First-principles data

PbFCl-type yttrium oxide chloride, (100)-oriented surface, 3.9 Å slab by LDA (remark: doubtful: it includes the strain energy of another functional's geometry) => surface energy 0.60 J/m2
IrF3 (space group R-3c), (10-10) surface, 5.7 Å film by PBEsol => electron affinity 5.95 eV
orthorhombic CuTiGe (space group Pnma), As_Ge center, 25% As doping by PBEsol => density of states within about 0.4 eV of the Fermi level 0.640 states/eV per atom
TiHg (space group P4/mmm) by vdW-DF-cx => density of states within about 0.2 eV of the Fermi level 1.076 states/eV per atom, mean Fermi velocity 3.388 10⁵ m/s, spin polarisation near the Fermi level -18.89 %, largest spin moment on one atom 0.694 μB
orthorhombic SrCuZn₃ (space group Cmcm) by PBEsol => elastic Debye temperature 201.4 K
triclinic Li₃IrO₄ (space group P1̄), Ir_Li[0] center (site 2 of 2), 32-atom supercell by AM05 => net spin moment of the cell 0.011 μB, largest spin moment on one atom 0.003 μB
cinnabar (HgS) (space group P3221), Nb substituting for Hg, 1 in 12 by LDA => computed widest gap near the Fermi level 0.346 eV, computed gap between filled and empty levels 0.000 eV; vs measured: undoped HgS (cinnabar (alpha), P3121): band gap 2.1 eV (direct)
tetragonal ScPt₅P (space group P4/mmm) by LAK => density of states within about 0.4 eV of the Fermi level 0.214 states/eV per atom
orthorhombic Ni₅Al₃ (space group Cmmm), Mn_Ni center (next to 4 Al and 8 Ni), 1 in every 20 substituted by PBEsol => substitution energy 0.76 eV
monoclinic Bi₂Se₃O₁₀ (space group C2/c), Al_Se center (3-fold site), 1 in every 6 substituted by LDA (remark: doubtful: it includes the strain energy of another functional's geometry) => substitution energy -2.79 eV
monoclinic MgNi₂O₄ (space group C2/m) by PBEsol => density of states within about 0.4 eV of the Fermi level 0.429 states/eV per atom, spin polarisation near the Fermi level 78.52 %, largest spin moment on one atom 0.839 μB
trigonal Zr₃PtPd₂Al₃ (space group P31m), Cu_Pd center, 1 in every 6 substituted by PBEsol => density of states within about 0.4 eV of the Fermi level 0.673 states/eV per atom
tetragonal PdAuSn (space group I4mm) by PBEsol => elastic constant C13 124.5 GPa, elastic constant C33 214.6 GPa, elastic constant C44 22.13 GPa, Poisson's ratio (Hill average) 0.423
cubic Ni₇Si (space group Fm3̄m), Al_Si center, 1 in every 4 substituted by r2SCAN => density of states within about 0.4 eV of the Fermi level 0.911 states/eV per atom, net spin moment of the cell 15.05 μB, largest spin moment on one atom 0.846 μB
stannite-type Cu₂HgSnTe₄, Lu_Sn center, 1 in every 4 substituted by HSE06 => substitution energy -1.65 eV
monoclinic Cd₂Mn₃O₈ (space group C2/m), (110)-oriented surface, 5.0 Å slab by PBEsol (remark: not the ground state) => electron affinity 4.67 eV